{"compound": "a shorted capacitor of wurtzite Al0.67Sc0.33N (0001) between Pt(111) electrodes", "system": "8 cation planes thick, ordered alloy with zigzag chains of the rarer cation, fcc Pt strained to fit the film, abrupt single-domain model, with W in place of the metal of the electrode's first plane at its top interface, polarized toward the top interface, planes counted from the interface that the polarization points away from", "method": "r²SCAN+rVV10", "remark": "not checked against measurements; an electrode reconstructed", "cation ⟨q_Bader⟩ in cation layer 1 [e]": 2.23, "cation ⟨q_Bader⟩ in cation layer 2 [e]": 2.23, "cation ⟨q_Bader⟩ in cation layer 3 [e]": 2.23, "cation ⟨q_Bader⟩ in cation layer 4 [e]": 2.23, "cation ⟨q_Bader⟩ in cation layer 5 [e]": 2.23, "cation ⟨q_Bader⟩ in cation layer 6 [e]": 2.23}
{"compound": "shorted parallel-plate capacitor made of (0001)-oriented WZ ZnO and (111)-oriented, nitrogen-terminated HfN electrodes", "system": "8 cation monolayers, rocksalt HfN epitaxially strained to the film, atomically sharp interfaces, monodomain, layers counted along P", "method": "r²SCAN+rVV10", "remark": "not checked against measurements; an electrode reconstructed", "cation ⟨q_Bader⟩ in cation layer 1 [e]": 1.23, "cation ⟨q_Bader⟩ in cation layer 2 [e]": 1.24, "cation ⟨q_Bader⟩ in cation layer 3 [e]": 1.26, "cation ⟨q_Bader⟩ in cation layer 4 [e]": 1.26, "cation ⟨q_Bader⟩ in cation layer 5 [e]": 1.26, "cation ⟨q_Bader⟩ in cation layer 6 [e]": 1.27}